Computed values

Formula, System, Functional, Remark, ¹¹⁵In NMR quadrupolar coupling parameter C_Q [MHz], Electric-field-gradient (EFG) asymmetry η
melt-quenched amorphous InGaZnO4 (quench rate 270 K/ps), "In atom (bonded to 6 O; 2.68 Å from the defect) at interstitial H (charge +1; as a hydroxyl; nearest metals Zn at 2.4 Å, Zn at 2.6 Å, In at 2.7 Å, Ga at 3.0 Å and In at 3.0 Å)", r2SCAN, "such values missed their lab check, which had only other elements; a learned potential made the glass; includes a lasting rearrangement of the glass", 190, 0.51